First-principles data

crystal, space group, system, method, "near-Fermi-level density of states (DOS, window half-width ≈ 0.4 eV) [states/eV per atom]"
tetragonal Mg2HfZrRh2Ga2, P-4m2, ordered P-4m2 structure with 67% unlike-atom pairs, WC, 0.551